DFT results

crystal & space group & case & functional & result \\
\hline
TiPtSi$_2$ & Pmn2$_1$, orthorhombic & (010) facet, t$_{film}$ = 5.6 Å & PET-OMat-S (machine-learned potential) & surface energy γ 1.41 J m-2 \\
Nb3TiC2Ge2 & P3m1 & (11-20) surface, 6.3 Å film & DFT-r2SCAN & near-Fermi-level density of states (DOS, window half-width ≈ 0.2 eV) 0.434 states/eV per atom \\